CuYS$_2$ (P2$_1$/c); r2SCAN+D4; magnetic moment per atom: 0.0 μ_B/atom
MnTi (Pm$\bar{3}$m); DFT (r2SCAN); compression modulus: 75 GPa
Cr$_2$As (P4/nmm); DFT-PBE; G: 68 GPa; Young's modulus: 175 GPa
Cu$_3$CsSe$_2$ (C2/m); DFT (r2SCAN); magnetic moment per atom: 0.0 μ_B/atom
CrAs$_2$O$_7$ (C2); DFT (r2SCAN); mean atomic volume: 12 Å^3/atom
titanium(III) oxyfluoride (TiOF) (Pca2$_1$); r2SCAN+U; maximum spin polarization of the current over all directions: 0.0 %; maximum altermagnetic spin splitting: 0.00 eV; average AM spin splitting: 0.000 eV; stabilization energy of the best altermagnetic state over the best non-altermagnetic state: -2.9 meV per magnetic atom
vanadium(II) fluoride (VF$_2$) (Pbcn); r2SCAN+U; maximum atomic magnetic moment μ$_{max}$: 2.28 Bohr magnetons; saturation magnetic polarisation J$_s$: 0.00 T; energetic preference for ferromagnetism over the lowest-lying alternative ordering: -12 meV per magnetic atom
TaRu3Si (Cmcm); DFT-PBE; magnetic moment per atom: 0.0 μ_B/atom
Ga2Cr3O8 (P1); r2SCAN+U; formation energy from the elements: -2.2 eV per atom
MnCa$_2$SrN$_3$ (P2$_1$/m); DFT (r2SCAN); density: 3.69 g cm⁻³; ΔE vs. competing phases: 34 meV atom⁻¹; atomisation energy per atom: 4.32 eV per atom; N(E$_F$): 0.26 per eV per atom
RbOH·2H$_2$O (I4mm); r2SCAN+rVV10; density: 2.71 g cm⁻³; ΔE vs. competing phases: 8 meV atom⁻¹; atomisation energy per atom: 3.59 eV per atom
Mg$_2$CaBa (P4/mmm); DFT (r2SCAN); density: 2.58 g cm⁻³; ΔE vs. competing phases: 41 meV atom⁻¹; atomisation energy per atom: 1.94 eV per atom; N(E$_F$): 0.77 per eV per atom